Calculated properties

crystal & space group & system & theory & remark & result \\
\hline
SrCaBiI & No. 160 & - & DFT-PBEsol & doubtful & ⟨ε$_{∞}$⟩ 7.720; long-wavelength refractive index n$_{∞}$ averaged over polarisation directions 2.779 \\
thallium aluminum molybdate & No. 164 & - & DFT-PBEsol & - & softest optical mode frequency at q = 0 (negative if unstable) 26.87 1/cm \\
Bi$_{2}$STeCl$_{2}$ & No. 156 & - & PET-MAD-S 1.6+D3(BJ) (machine-learned potential) & - & average volume per atom 30.3 Å³/atom \\
Hf2PtPd & Cmmm & - & optB88-vdW & - & formation energy from the elements -0.83 eV/atom \\
LaPdPb$_{2}$Si & No. 107 & - & DFT-HSE06 & without LO-TO splitting & highest phonon wavenumber at q = 0 (without LO–TO splitting) 356 1/cm \\
GaAlNAs & R3m & +1.2% shear strain between [0001] and [11-20] & DFT-PBEsol & - & resistivity ρ at 300 K 48.6 μΩ·cm \\
Zn$_{2}$VO$_{4}$ & No. 227 & - & r2SCAN+D3(BJ)-ATM & - & average volume per atom 10.4 Å³/atom \\
LiScSn$_{2}$O$_{6}$ & No. 146 & - & SevenNet-0+D3(BJ) (machine-learned potential) & - & softest optical mode frequency at q = 0 (negative if unstable) 161.3 1/cm \\